CH3C(CH3)CH3 adsorbate on the mixed molybdenum/nitrogen termination of beta-Mo2N(001); rev-vdW-DF2; net Bader charge on the adsorbate -0.45 e; work function change on adsorption (one adsorbate per 1.08 nm²) -0.20 eV; highest harmonic wavenumber of the adsorbate 3003 cm-1